Computed values

La2Mg2Te5 (space group Cmc21) | r²SCAN | crystallographic density D$_{x}$ 5.70 g/cm3 | decomposition energy (negative if stable) 58 meV per atom | cohesion energy 3.98 eV/atom
Bi$_{2}$Co$_{2}$O$_{5}$ (space group Pca2$_{1}$, No. 29) | r²SCAN+U+rVV10 | crystallographic density D$_{x}$ 7.65 g/cm3 | decomposition energy (negative if stable) 28 meV per atom
PtCd (space group P2$_{1}$3, No. 198) | r²SCAN+rVV10 | crystallographic density D$_{x}$ 14.69 g/cm3 | decomposition energy (negative if stable) 155 meV per atom | cohesion energy 3.98 eV/atom | N(E$_{F}$) 0.41 per eV per atom
rhombohedral CrSiO7Te (space group R3) | r²SCAN+rVV10 | crystallographic density D$_{x}$ 3.33 g/cm3 | decomposition energy (negative if stable) 133 meV per atom | cohesion energy 4.97 eV/atom
Fe$_{3}$AsO$_{6}$ (space group R3, No. 146) | r²SCAN+U | crystallographic density D$_{x}$ 3.43 g/cm3 | decomposition energy (negative if stable) 218 meV per atom
LiBi (space group Cmcm, No. 63), no spin | optB86b-vdW | crystallographic density D$_{x}$ 6.97 g/cm3 | N(E$_{F}$) 0.293 per eV per atom [expt.: LiBi (tetragonal, P4/mmm): density 7.43 g/cm³ (X-ray)]
W$_{4}$MnSi$_{2}$ (space group P2$_{1}$/m, No. 11) | r²SCAN | crystallographic density D$_{x}$ 13.87 g/cm3 | decomposition energy (negative if stable) 61 meV per atom | cohesion energy 6.47 eV/atom | N(E$_{F}$) 0.37 per eV per atom
NaAgXeO$_{2}$ (space group P-1, No. 2) | r²SCAN | crystallographic density D$_{x}$ 4.11 g/cm3 | decomposition energy (negative if stable) 58 meV per atom | cohesion energy 2.53 eV/atom
InGa$_{2}$Ge$_{3}$ (space group Amm2, No. 38) | r²SCAN | crystallographic density D$_{x}$ 5.96 g/cm3 | decomposition energy (negative if stable) 62 meV per atom | cohesion energy 3.22 eV/atom | N(E$_{F}$) 0.21 per eV per atom
HgGa$_{2}$S$_{2}$ (space group Pbca, No. 61) | r²SCAN+rVV10 | crystallographic density D$_{x}$ 5.64 g/cm3 | decomposition energy (negative if stable) 98 meV per atom | cohesion energy 3.11 eV/atom
ThIrCu (space group Pnma, No. 62) | r²SCAN | crystallographic density D$_{x}$ 13.83 g/cm3 | decomposition energy (negative if stable) 75 meV per atom | cohesion energy 6.30 eV/atom | N(E$_{F}$) 0.51 per eV per atom
CuHfVO$_{5}$ (space group P2$_{1}$/c, No. 14) | r²SCAN | crystallographic density D$_{x}$ 7.25 g/cm3 | decomposition energy (negative if stable) 69 meV per atom | cohesion energy 6.20 eV/atom
RbSmGaH7 (space group P2/c) | r²SCAN | crystallographic density D$_{x}$ 3.88 g/cm3 | decomposition energy (negative if stable) 118 meV per atom
CaMgGe$_{2}$ (space group Cmmm, No. 65) | r²SCAN | crystallographic density D$_{x}$ 3.77 g/cm3 | decomposition energy (negative if stable) 90 meV per atom | cohesion energy 3.33 eV/atom | N(E$_{F}$) 0.26 per eV per atom
Bi$_{8}$IrO$_{15}$ (space group P1, No. 1) | r²SCAN | crystallographic density D$_{x}$ 9.06 g/cm3 | decomposition energy (negative if stable) 82 meV per atom | cohesion energy 3.96 eV/atom
lanthanum ferrite perovskite (space group Pnma, No. 62) | r²SCAN | crystallographic density D$_{x}$ 6.64 g/cm3 | decomposition energy (negative if stable) -70 meV per atom | cohesion energy 6.21 eV/atom [expt.: density 6.631 g/cm³ (perovskite, from unit-cell volume)]